DFT results

Crystal  Space group  Functional  Result
W3O8  Cmmm  r²SCAN+U  W 5d PDOS per atom integrated over occupied states 3.1; tungsten 5d band centre (filled states only, Fermi level at zero) -6.05 eV; O 2p PDOS per atom integrated over occupied states 4.9; oxygen 2p band centre (filled states only, Fermi level at zero) -5.28 eV
Hf3Zr3MnSn2  P-62m  DFT (r2SCAN)  Hf 5d PDOS per atom integrated over occupied states 3.0; hafnium 5d band centre (filled states only, Fermi level at zero) -1.57 eV; Zr 4d PDOS per atom integrated over occupied states 3.1; zirconium 4d band centre (filled states only, Fermi level at zero) -1.60 eV; Mn 3d PDOS per atom integrated over occupied states 5.8; manganese 3d band centre (filled states only, Fermi level at zero) -2.29 eV